Calculated properties

With r2SCAN+rVV10, we obtain for a free-standing (111) film of 5 cation layers cut from monoclinic (P21/c) Hf0.5Zr0.5O2 (Hf and Zr in alternate planes, 1×2 cell, bare) (remark: not checked against measurements) a mean bond length in cation layer 1 (counted from the surface, mean of both faces) of 2.107 Å, a mean bond length in cation layer 2 (counted from the surface, mean of both faces) of 2.130 Å and a mean bond length in cation layer 3 (counted from the surface, mean of both faces) of 2.131 Å.
Calculations on a free-standing ZrO₂ slab (parent phase: antipolar orthorhombic Pbca, orientation: (100), cation layers: 6) (planes indexed in a 10.1 Å × 5.3 Å × 5.1 Å cell, peroxide-type O adatom coverage of 2 per 27 Å² cell on each face) with r2SCAN+rVV10 (remark: not checked against measurements) yield a mean bond length in cation layer 1 (counted from the surface, mean of both faces) of 2.117 Å, a mean bond length in cation layer 2 (counted from the surface, mean of both faces) of 2.148 Å and a mean bond length in cation layer 3 (counted from the surface, mean of both faces) of 2.149 Å.
Calculations on an unsupported MgO(110) film (NaCl structure, Fm-3m, 10 cation layers) (2×2 cell of area 50 Å², 2 O added to each side in a peroxo configuration) with r2SCAN+rVV10 (remark: not checked against measurements) yield a mean bond length in cation layer 1 (counted from the surface, mean of both faces) of 1.987 Å, a mean bond length in cation layer 2 (counted from the surface, mean of both faces) of 2.085 Å, a mean bond length in cation layer 3 (counted from the surface, mean of both faces) of 2.090 Å, a mean bond length in cation layer 4 (counted from the surface, mean of both faces) of 2.093 Å and a mean bond length in cation layer 5 (counted from the surface, mean of both faces) of 2.094 Å.
With r2SCAN+rVV10, we obtain for a slab model of the cubic HfO₂ (111) surface (Fm-3m, free-standing, 5 cation layers) (at -3% biaxial strain, bare, held to its symmetry) (remark: not checked against measurements; keeps its phase only while its symmetry is held) a mean bond length in cation layer 1 (counted from the surface, mean of both faces) of 2.160 Å, a mean bond length in cation layer 2 (counted from the surface, mean of both faces) of 2.161 Å and a mean bond length in cation layer 3 (counted from the surface, mean of both faces) of 2.164 Å.
With r2SCAN+rVV10, we obtain for a free-standing (110) film of 16 cation layers cut from zinc blende (F-43m) AlN (Miller indices referred to a 4.4 × 4.4 × 4.4 Å cell, clean surface) (remark: not checked against measurements) a mean bond length in cation layer 1 (counted from the surface, mean of both faces) of 1.801 Å, a mean bond length in cation layer 2 (counted from the surface, mean of both faces) of 1.885 Å, a mean bond length in cation layer 3 (counted from the surface, mean of both faces) of 1.894 Å, a mean bond length in cation layer 4 (counted from the surface, mean of both faces) of 1.889 Å, a mean bond length in cation layer 5 (counted from the surface, mean of both faces) of 1.889 Å and a mean bond length in cation layer 6 (counted from the surface, mean of both faces) of 1.889 Å.
Calculations on a freestanding anatase (I41/amd) TiO₂ (100) slab with 8 cation layers (2×1 supercell, 4 H₂O adsorbed on each surface per 72 Å² cell) with r2SCAN+rVV10 (remark: not checked against measurements) yield a mean bond length in cation layer 1 (counted from the surface, mean of both faces) of 1.934 Å, a mean bond length in cation layer 2 (counted from the surface, mean of both faces) of 1.950 Å, a mean bond length in cation layer 3 (counted from the surface, mean of both faces) of 1.943 Å and a mean bond length in cation layer 4 (counted from the surface, mean of both faces) of 1.945 Å.
With r2SCAN+rVV10, we obtain for a free-standing (0001) film of 2 cation layers cut from hexagonal (P-3m1) La2O3 (Miller indices referred to a 3.9 × 3.9 × 6.1 Å cell, clean surface) (remark: not checked against measurements) a mean bond length in cation layer 1 (counted from the surface, mean of both faces) of 2.438 Å.
With r2SCAN+rVV10, we obtain for a free-standing (0001) film of 4 cation layers cut from layered hexagonal (P63/mmc) ZnO (Miller indices referred to a 3.4 × 3.4 × 4.4 Å cell, clean surface) (remark: not checked against measurements) a mean bond length in cation layer 1 (counted from the surface, mean of both faces) of 2.002 Å and a mean bond length in cation layer 2 (counted from the surface, mean of both faces) of 2.027 Å.